HSE06 on r²SCAN+rVV10 geometries run on polar orthorhombic (Pca21) ZrO₂ with Eu on 12.5% of the cation sites and compensating vacancies on 3.12% of the O sites, zero external stress, single Zr₂₈Eu₄O₆₂ SQS cell, concerted ferroelectric switching via tetragonal geometry (remark: not checked against measurements; a more distorted form of the stress-free polar phase is lower; the tetragonal structure is distorted; the reversed state isn't stable) finished: Eb to reach the tetragonal phase = 8.0 meV per formula unit